DFT results

Calculations on Ca2CrTaO6 (C2/m, monoclinic) with r2SCAN+rVV10 (remark: not the ground state) yield a maximum local spin moment of 2.500 μ_B.